First-principles data

alpha-GaN, pair made of B replacing Ga and Fe replacing Ga, charge 0, spin 5/2, about C1 symmetry, nucleus: Ga with 4 N at 1.94 to 1.95 Å, 3.22 Å from the atom with the most spin
functional: HSE
remark: the sign means little, as η is near 1
⁶⁹Ga quadrupole coupling constant: -1.66 MHz
EFG asymmetry (V_xx − V_yy)/V_zz: 0.98

gaseous LuCl2, name: lutetium dichloride
functional: binary-encounter-Bethe (BEB) theory on G0W0 levels//ωB97X-D3(BJ)
remark: not checked against measurements
total electron ionization cross section at 8 eV: 0.0953 Å²
total electron ionization cross section at 10 eV: 0.388 Å²
total electron ionization cross section at 12 eV: 0.725 Å²
total electron ionization cross section at 15 eV: 2.59 Å²
total electron ionization cross section at 20 eV: 5.29 Å²
total electron ionization cross section at 30 eV: 8.63 Å²

CdTe (F-43m) with As replacing 1.56% of the Te atoms (2.3×10²⁰ cm⁻³), periodically repeated neutral impurity, at the pure host's r2SCAN+rVV10 lattice constants, SOC not included
functional: TASK on r2SCAN geometries
remark: the same calculation in HSE06 missed its lab check
calculated doped-minus-undoped band gap difference using the host-like band edges: -0.050 eV

regular Hf atom (as a self-trapping site) near the interface of HfO2/SiO2 on Si0.75Ge0.25(001) strained to Si, 0.7 Å into the amorphous SiO2 from interface 2, the first interface of SiO2 with HfO2, at a site bonded to 5 O, Fermi level at the VBM of Si0.75Ge0.25
functional: HISS
remark: one site in one model; not checked against measurements
formation energy relative to the as-built neutral site at charge 0: 0.00 eV
formation energy relative to the as-built neutral site at charge -1: 1.56 eV

Hf0.5Zr0.5O2:Ba (Pca2₁, 3.12% cation-site substitution, 1.56% of O sites vacant for charge balance), (111) film, 0% biaxial strain, Zr16Hf15BaO63 SQS cell, homogeneous polarization switching with polar and spacer layers interchanged
functional: r2SCAN+rVV10
remark: not checked against measurements
transition-state energy for polarization switching, relative to the initial polar state: 67.2 meV per formula unit
total energy change on polarization reversal with the dopant configuration frozen: 29.3 meV per formula unit
spontaneous polarisation along c, taken as half the switched charge: 49.3 μC/cm²
spontaneous polarization along the film normal: 28.7 μC/cm²

amorphous phase of In-Ga-Zn-O with 3:1:1 cation stoichiometry, H atom (of a hydroxyl; nearest O at 0.990 and 1.84 Å; its O has Zn at 2.02 Å (which has 4 O), In at 2.19 Å (6 O), In at 2.35 Å (6 O)) at interstitial H (charge +1; as a hydroxyl; nearest metals Zn at 2.3 Å, In at 2.6 Å, In at 2.6 Å, In at 2.6 Å and In at 3.0 Å)
functional: r²SCAN
remark: such values missed their lab check, which had only other elements; a learned potential made the glass; the structure isn't a minimum in HSE06; includes a lasting rearrangement of the glass
²H QCC (C_Q): 0.223 MHz
electric-field-gradient (EFG) asymmetry η: 0.08

α-quartz SiO2, pair made of Al replacing Si and B replacing Si, most stable geometry for each charge state
functional: r²SCAN
remark: the pair may not be bound; not checked against measurements
(-1/-2) double acceptor level above the valence band: 2.81 eV
∂(ε(-1/-2) − E_VBM)/∂P: -14 meV/GPa
rate of change with pressure of E_C − E_T for the (-1/-2) level: 107 meV/GPa

MeOH adsorbed on β-Si3N4(0001) with 6.0 Si-H and 6.0 NH per nm², 0.67 intact molecules per nm²
functional: r2SCAN+rVV10
sum of the net atomic Bader charges over the adsorbate: -0.02 e
adsorption-induced vacuum level shift: -0.06 eV